Calculated properties

When the gas-phase reaction In(NH2)F2 + NH3 → In(NH2)2F + HF is calculated with PBE0-D3(BJ)//ωB97X-D3(BJ), the ΔHr(T = 298 K) is 39.5 kJ mol⁻¹.
We ran PW6B95-D3(BJ)//ωB97X-D3(BJ) on the gas-phase abstraction Cu(dmap)2 + CH3 → Cu(CH3N(CH3)CHCH(CH3)O)(dmap) + CH4 (dmap: 1-dimethylamino-2-propoxide) (remark: the same calculation in ωB97M-V missed its lab check on transition metals' reaction enthalpies) and found that its ΔHr(T = 298 K) is -97.2 kJ mol⁻¹.
We ran PW6B95-D3(BJ)//ωB97X-D3(BJ) on the vapor-phase ligand metathesis of NbI5 with Al(C2H5)3 giving Nb(C2H5)I4 and Al(C2H5)2I (remark: not checked against measurements) and found that its ΔHr(T = 298 K) is -49.4 kJ mol⁻¹.
We ran r²SCAN-D4//ωB97X-D3(BJ) on the gas-phase abstraction Ru(chd)(CO)3 + O → Ru(cyclo[CH2CHCHCHCHCH])(CO)3 + OH (chd: 1,3-cyclohexadiene) (remark: the same calculation in ωB97M-V missed its lab check on transition metals' reaction enthalpies) and found that its ΔHr(T = 298 K) is -89.7 kJ mol⁻¹.
When the gas-phase protolysis Ru(CH3)Cp(CO)2 + HCl → Ru(CH3)Cl(CO)2 + CpH is calculated with r²SCAN-D4//ωB97X-D3(BJ) (remark: the same calculation in ωB97M-V missed its lab check on transition metals' reaction enthalpies), the ΔHr(T = 298 K) is 100.2 kJ mol⁻¹.
When gas-phase Si(CH3)3(N(CH3)2) + CH3SH ⟶ Si(CH3)3(SCH3) + HN(CH3)2 is calculated with PBE0-D3(BJ)//ωB97X-D3(BJ), the ΔHr(T = 298 K) is -12.9 kJ mol⁻¹.
We ran PW6B95-D3(BJ)//ωB97X-D3(BJ) on the vapor-phase ligand metathesis of Rh(CH3)F5 with Al(CH3)3 giving Rh(CH3)2F4 and Al(CH3)2F (remark: not checked against measurements; a species has a lower, rearranged form; a species is a high-lying quartet, not what would really form) and found that its ΔHr(T = 298 K) is -381.6 kJ mol⁻¹.
We ran ωB97M-V//ωB97X-D3(BJ) on the homogeneous gas reaction Nb(CH3)3Cl2 + SiF2 → Nb(SiClF2)(CH3)3Cl (bond insertion) (remark: this method missed its lab check on transition metals' reaction enthalpies) and found that its ΔHr(T = 298 K) is -88.7 kJ mol⁻¹, its Gibbs free energy of reaction at 100 °C and 1 bar is -23.3 kJ mol⁻¹, its Gibbs free energy of reaction at 200 °C and 1 bar is -6.3 kJ mol⁻¹, its Gibbs free energy of reaction at 300 °C and 1 bar is 10.4 kJ mol⁻¹ and its Gibbs free energy of reaction at 400 °C and 1 bar is 26.8 kJ mol⁻¹.
When the gas-phase protolysis MoHCp2F + HF → MoCp2F2 + H2 is calculated with ωB97M-V//ωB97X-D3(BJ) (remark: this method missed its lab check on transition metals' reaction enthalpies), the ΔHr(T = 298 K) is -13.1 kJ mol⁻¹, the Gibbs free energy of reaction at 100 °C and 1 bar is -2.3 kJ mol⁻¹, the Gibbs free energy of reaction at 200 °C and 1 bar is 0.4 kJ mol⁻¹, the Gibbs free energy of reaction at 300 °C and 1 bar is 2.9 kJ mol⁻¹ and the Gibbs free energy of reaction at 400 °C and 1 bar is 5.2 kJ mol⁻¹.
When the protolysis reaction WBr5(g) + HN(CH3)2(g) → W(N(CH3)2)Br4(g) + HBr(g) is calculated with PW6B95-D3(BJ)//ωB97X-D3(BJ) (remark: the same calculation in ωB97M-V missed its lab check on transition metals' reaction enthalpies; strong spin-orbit coupling is left out), the ΔHr(T = 298 K) is -24.9 kJ mol⁻¹.
We ran ωB97M-V//ωB97X-D3(BJ) on the vapor-phase ligand metathesis of SiHCl(CH2CH3)2 with Zn(C2H5)2 giving SiH(CH2CH3)3 and Zn(C2H5)Cl (remark: not checked against measurements) and found that its ΔHr(T = 298 K) is -59.6 kJ mol⁻¹, its Gibbs free energy of reaction at 100 °C and 1 bar is -52.9 kJ mol⁻¹, its Gibbs free energy of reaction at 200 °C and 1 bar is -51.2 kJ mol⁻¹, its Gibbs free energy of reaction at 300 °C and 1 bar is -49.5 kJ mol⁻¹ and its Gibbs free energy of reaction at 400 °C and 1 bar is -47.8 kJ mol⁻¹.
When the gas-phase ligand exchange Rh(MeCp)(chd) + Al(CH3)3 → Rh(CH3)(chd) + Al(MeCp)(CH3)2 (chd: 1,3-cyclohexadiene) is calculated with PW6B95-D3(BJ)//ωB97X-D3(BJ) (remark: not checked against measurements), the ΔHr(T = 298 K) is 176.6 kJ mol⁻¹.
When the vapor-phase ligand metathesis of SiH(OCH3)3 with AlH3 giving SiH2(OCH3)2 and AlH2(CH3O) is calculated with PW6B95-D3(BJ)//ωB97X-D3(BJ) (remark: not checked against measurements), the ΔHr(T = 298 K) is -19.9 kJ mol⁻¹.
When the vapor-phase ligand metathesis of PtF6 with AlI3 giving PtF5I and AlFI2 is calculated with CCSD(T)//ωB97X-D3(BJ) (remark: not checked against measurements; strong spin-orbit coupling is left out), the ΔHr(T = 298 K) is -247.8 kJ mol⁻¹.
We ran PBE0-D3(BJ)//ωB97X-D3(BJ) on the gas-phase reaction SiHCl2I + HI → SiHClI2 + HCl and found that its ΔHr(T = 298 K) is 12.3 kJ mol⁻¹.
We ran ωB97M-V//ωB97X-D3(BJ) on the gas-phase oxidative addition Ir(hfac)(CO) + SiH2Cl2 → IrH(SiHCl2)(hfac)(CO) (hfac: hexafluoroacetylacetonate) (remark: this method missed its lab check on transition metals' reaction enthalpies) and found that its ΔHr(T = 298 K) is -268.8 kJ mol⁻¹, its Gibbs free energy of reaction at 100 °C and 1 bar is -203.5 kJ mol⁻¹, its Gibbs free energy of reaction at 200 °C and 1 bar is -185.0 kJ mol⁻¹, its Gibbs free energy of reaction at 300 °C and 1 bar is -166.6 kJ mol⁻¹ and its Gibbs free energy of reaction at 400 °C and 1 bar is -148.2 kJ mol⁻¹.